DFT results

Task: estimate the r2SCAN+rVV10 result for a freestanding (111)-oriented monoclinic HfO2 (P21/c) thin film with a thickness of 5 cation layers (with 1 × (O added as a peroxide) on each face per 49 Å² cell) (remark: not checked against measurements).
Answer: E_surf (mean of both faces, relative to the crystal and free O2 at 0 K) 1.81 J m-2, energy with respect to the bulk monoclinic (P21/c) phase and isolated O2 at 0 K 547.7 meV per cation, peroxide formation energy per added O, referenced to the clean slab and O2 (negative = exothermic) 0.230 eV, absolute vacuum-level difference between the two surfaces 0.00 eV and ΔIP vs. bare film (bulk VBM reference, mean of both surfaces) 0.23 eV

Task: estimate the PBEsol on HSE06 geometries result for O substituting for P in zinc-blende GaP (space group #216) (charge 0, spin 1/2, about C3v symmetry, nucleus: P with 4 Ga at 2.35 to 2.36 Å, 2.36 Å from the atom with the most spin, mean of 3 alike).
Answer: local spin population from Voronoi analysis 0.048 electrons

Task: estimate the DFT (r2SCAN) result for an In atom (bonded to 5 O; to 6 O without the defect; 3.72 Å from the defect) at an O vacancy (charge +2; the missing O was bonded to 3 In and 1 Zn; nearest metals Zn at 1.7 Å, In at 2.2 Å, In at 2.3 Å, Ga at 3.1 Å and Ga at 3.3 Å) in InGaZnO4 in the amorphous phase (remark: not checked against measurements; a learned potential made the glass; includes a lasting rearrangement of the glass; without the cell's charged background, about 0.2 eV higher per unit of positive charge; with the core hole its sign may differ).
Answer: In 1s XPS binding energy shift (initial-state approximation) referenced to the mean of all In sites in the defect-free film 0.29 eV and change in the atom's initial-state In 1s binding energy on introducing the defect 0.23 eV

Q: What does r2SCAN+rVV10 give for BCl3 adsorbed on H-terminated Si(100)-(2×1) with one H per dimer atom (coverage 0.85 per nm², intact)?
A: The minimum nonbonded B(ads)···H(surf) distance is 2.57 Å and the maximum change in B–Cl bond length upon adsorption is 0.004 Å.